DFT results

* monoclinic CaYPd in C2/m, No. 12: DFT (r2SCAN) d_NN(Y–Pd) 2.87 Å, d_NN(Ca–Pd) 2.95 Å